## Sc2GeTe4 (space group C2/m), temperature: 300, bands: hse06, carriers: holes, doping: 19
AMSET without the carriers' screening of phonons (r²SCAN's bands fitted to HSE06's, with spin-orbit coupling) results
Seebeck coefficient calculated with AMSET at 300 K and a hole concentration of 10¹⁹ cm⁻³: 334 uV/K
p-type PF_max (AMSET, 300 K): 13.1 μW/(cm K²)
p-type PF_max (AMSET, best axis, 300 K): 19.7 μW/(cm K²)
ratio of the maximum p-type power factor along the best axis to the worst-axis power factor at the same carrier concentration (AMSET, 300 K): 5.9
dimensionless figure of merit at 300 K, optimized over hole concentration, for an assumed phonon thermal conductivity: 0.30

## Rb5AuI4 (space group I4/mmm), temperature: 300, bands: hse06, carriers: holes, doping: 19
AMSET (r²SCAN's bands fitted to HSE06's, with spin-orbit coupling) results
Seebeck coefficient calculated with AMSET at 300 K and a hole concentration of 10¹⁹ cm⁻³: 497 uV/K

## Li2CdGeS4 (space group Pmn21), temperature: 300, bands: hse06, carriers: holes, doping: 19
AMSET without the carriers' screening of phonons (r²SCAN's bands fitted to HSE06's, with spin-orbit coupling) results
Seebeck coefficient calculated with AMSET at 300 K and a hole concentration of 10¹⁹ cm⁻³: 334 uV/K

## MgAl2GeN4 (space group Pmn21), temperature: 300, bands: hse06, carriers: holes, doping: 19
AMSET without the carriers' screening of phonons (r²SCAN's bands fitted to HSE06's, with spin-orbit coupling) results
Seebeck coefficient calculated with AMSET at 300 K and a hole concentration of 10¹⁹ cm⁻³: 332 uV/K
p-type PF_max (AMSET, 300 K): 5.8 μW/(cm K²)
p-type PF_max (AMSET, best axis, 300 K): 11.9 μW/(cm K²)
ratio of the maximum p-type power factor along the best axis to the worst-axis power factor at the same carrier concentration (AMSET, 300 K): 4.6
dimensionless figure of merit at 300 K, optimized over hole concentration, for an assumed phonon thermal conductivity: 0.16

## MgGeP2 (space group I-42d), temperature: 300, bands: hse06, carriers: holes, doping: 19
AMSET (r²SCAN's bands fitted to HSE06's, with spin-orbit coupling) results
Seebeck coefficient calculated with AMSET at 300 K and a hole concentration of 10¹⁹ cm⁻³: 212 uV/K
p-type PF_max (AMSET, 300 K): 17.3 μW/(cm K²)
p-type PF_max (AMSET, best axis, 300 K): 18.5 μW/(cm K²)
ratio of the maximum p-type power factor along the best axis to the worst-axis power factor at the same carrier concentration (AMSET, 300 K): 1.2
dimensionless figure of merit at 300 K, optimized over hole concentration, for an assumed phonon thermal conductivity: 0.26

## Cu2CdSiSe4 (space group I-42m), temperature: 300, bands: hse06, carriers: holes, doping: 19
AMSET without the carriers' screening of phonons (r²SCAN's bands fitted to HSE06's, with spin-orbit coupling) results
Seebeck coefficient calculated with AMSET at 300 K and a hole concentration of 10¹⁹ cm⁻³: 322 uV/K
p-type PF_max (AMSET, 300 K): 10.8 μW/(cm K²)
p-type PF_max (AMSET, best axis, 300 K): 10.9 μW/(cm K²)
ratio of the maximum p-type power factor along the best axis to the worst-axis power factor at the same carrier concentration (AMSET, 300 K): 1.1
dimensionless figure of merit at 300 K, optimized over hole concentration, for an assumed phonon thermal conductivity: 0.25

## CdIn2SnP4 (space group I-42m), temperature: 300, bands: hse06, carriers: holes, doping: 19
AMSET without the carriers' screening of phonons (r²SCAN's bands fitted to HSE06's, with spin-orbit coupling) results
Seebeck coefficient calculated with AMSET at 300 K and a hole concentration of 10¹⁹ cm⁻³: 278 uV/K
p-type PF_max (AMSET, 300 K): 19.3 μW/(cm K²)
p-type PF_max (AMSET, best axis, 300 K): 19.5 μW/(cm K²)
ratio of the maximum p-type power factor along the best axis to the worst-axis power factor at the same carrier concentration (AMSET, 300 K): 1.0
dimensionless figure of merit at 300 K, optimized over hole concentration, for an assumed phonon thermal conductivity: 0.35

## CuBe2GaTe4 (space group I-4), temperature: 300, bands: hse06, carriers: holes, doping: 19
AMSET without the carriers' screening of phonons (r²SCAN's bands fitted to HSE06's, with spin-orbit coupling) results
Seebeck coefficient calculated with AMSET at 300 K and a hole concentration of 10¹⁹ cm⁻³: 250 uV/K
p-type PF_max (AMSET, 300 K): 13.7 μW/(cm K²)
p-type PF_max (AMSET, best axis, 300 K): 13.8 μW/(cm K²)
ratio of the maximum p-type power factor along the best axis to the worst-axis power factor at the same carrier concentration (AMSET, 300 K): 1.0
dimensionless figure of merit at 300 K, optimized over hole concentration, for an assumed phonon thermal conductivity: 0.33

## AgZnGaS3 (space group Cc), temperature: 300, bands: hse06, carriers: holes, doping: 19
AMSET without the carriers' screening of phonons (r²SCAN's bands fitted to HSE06's, with spin-orbit coupling) results
Seebeck coefficient calculated with AMSET at 300 K and a hole concentration of 10¹⁹ cm⁻³: 340 uV/K
p-type PF_max (AMSET, 300 K): 3.12 μW/(cm K²)
p-type PF_max (AMSET, best axis, 300 K): 5.9 μW/(cm K²)
ratio of the maximum p-type power factor along the best axis to the worst-axis power factor at the same carrier concentration (AMSET, 300 K): 4.8
dimensionless figure of merit at 300 K, optimized over hole concentration, for an assumed phonon thermal conductivity: 0.09